First-principles data

## interstitial hydrogen in amorphous indium gallium tin oxide (In:Ga:Sn = 4:1:1), mean over O sites bonded to 4 In
r²SCAN results
remark: a learned potential made the glass; not checked against measurements
energy relative to the average O site, charge +1: 0.04 eV